Computed values

| Formula | Symmetry | Theory | Result | observed |
|---|---|---|---|---|
| hexagonal CdO | P6_3mc | r2SCAN meta-GGA | volumetric mass density 6.537 g/cc; average nearest-neighbor distance ⟨dNN⟩ 2.195 angstrom; cell parameter a 3.594 angstrom; lattice constant c 29.15 angstrom; average of the 4 shortest interatomic distances from the Cd site 2.196 angstrom | CdO (Fm-3m): density 8.15 g/cm³ (293 K, crystalline) |
| rhombohedral KNaNb2O6 | R3m | r2SCAN meta-GGA | volumetric mass density 4.486 g/cc; average nearest-neighbor distance ⟨dNN⟩ 2.040 angstrom; cell parameter a 5.634 angstrom; lattice constant c 13.89 angstrom; K–neighbour distance averaged over the 12 closest atoms 2.826 angstrom; Na–neighbour distance averaged over the 12 closest atoms 2.836 angstrom | K0.5Na0.5NbO3 (alloy, monoclinic perovskite): density 4.54 g/cm³ (ceramic, X-ray density, X-ray diffraction) |
| orthorhombic SiO2 | Pnma | r2SCAN meta-GGA | volumetric mass density 3.958 g/cc; average nearest-neighbor distance ⟨dNN⟩ 1.763 angstrom; cell parameter a 8.669 angstrom; unit-cell edge length b 2.670 angstrom; lattice constant c 4.356 angstrom; average of the 6 shortest interatomic distances from the Si site 1.782 angstrom | SiO2 (α-tridymite): density 2.26 g/cm³ |
| LuRu3B | Pm-3m | r2SCAN meta-GGA | volumetric mass density 11.38 g/cc; average nearest-neighbor distance ⟨dNN⟩ 2.246 angstrom; cell parameter a 4.148 angstrom; average of the 12 shortest interatomic distances from the Lu site 2.933 angstrom | - |
| tetragonal TaTiC2 | P4/mmm | r2SCAN meta-GGA | volumetric mass density 9.851 g/cc; average nearest-neighbor distance ⟨dNN⟩ 2.198 angstrom; cell parameter a 3.114 angstrom; lattice constant c 4.396 angstrom; average of the 6 shortest interatomic distances from the Ta site 2.201 angstrom | - |
| ZnHOF | Pmn21 | r2SCAN meta-GGA | volumetric mass density 4.682 g/cc; average nearest-neighbor distance ⟨dNN⟩ 1.431 angstrom; cell parameter a 3.089 angstrom; unit-cell edge length b 5.087 angstrom; lattice constant c 4.577 angstrom; min. NN distance for Zn 2.031 angstrom | - |
| monoclinic PbMgZn2Se2Te2 | Cm | DFT (PBEsol) | volumetric mass density 6.077 g/cc; average nearest-neighbor distance ⟨dNN⟩ 2.559 angstrom; cell parameter a 15.10 angstrom; unit-cell edge length b 4.211 angstrom; lattice constant c 6.744 angstrom; β (conventional cell) 98.88 deg | - |
| rhombohedral SrTiF6 | R-3m | HSE06 hybrid DFT | volumetric mass density 3.920 g/cc; average nearest-neighbor distance ⟨dNN⟩ 1.964 angstrom; cell parameter a 7.207 angstrom; lattice constant c 7.048 angstrom; average of the 6 shortest interatomic distances from the Ti site 1.861 angstrom | - |
| tetragonal BaCoPtP2 | I-4m2 | r2SCAN meta-GGA | volumetric mass density 7.654 g/cc; average nearest-neighbor distance ⟨dNN⟩ 2.546 angstrom; cell parameter a 3.984 angstrom; lattice constant c 12.39 angstrom; average of the 4 shortest interatomic distances from the Pt site 2.336 angstrom | - |
| tetragonal CdBe4Te5 | I-4m2 | r2SCAN meta-GGA | volumetric mass density 5.248 g/cc; average nearest-neighbor distance ⟨dNN⟩ 2.498 angstrom; cell parameter a 4.093 angstrom; lattice constant c 29.71 angstrom; average of the 4 shortest interatomic distances from the Be site 2.470 angstrom | - |
| monoclinic Tl2In3Br3I2 | C2/m | r2SCAN meta-GGA | volumetric mass density 5.259 g/cc; average nearest-neighbor distance ⟨dNN⟩ 3.230 angstrom; cell parameter a 17.02 angstrom; unit-cell edge length b 4.742 angstrom; lattice constant c 12.02 angstrom; β (conventional cell) 125.7 deg | - |
| YC | R-3m | r2SCAN meta-GGA | volumetric mass density 5.019 g/cc; average nearest-neighbor distance ⟨dNN⟩ 2.273 angstrom; cell parameter a 3.423 angstrom; lattice constant c 19.75 angstrom; average of the 3 shortest interatomic distances from the C site 1.976 angstrom | - |